Calculated properties

Within r2SCAN+U linear response, LiMnPd2O4 (space group Cccm) (transition: Néel) is found to have a T_N^MFA (linear response) of 127 K, a Weiss temperature from linear-response exchange parameters of -162 K, a magnon band width W_mag (linear-response method) of 19 meV and a linear-response magnon speed of 15.5 km/s.
Within DFT (r2SCAN), U2TaC3 (space group P-6m2) is found to have a volume of 13 Å³/atom.
Be4AlC2N (space group P-3m1) was studied in DFT (r2SCAN), where its formation energy equals -0.3 eV per atom.
Zr5RuSb3 (zirconium ruthenium antimonide) (space group P63/mcm) was studied in r2SCAN+rVV10, where its calculated energy gap equals 0.0 eV.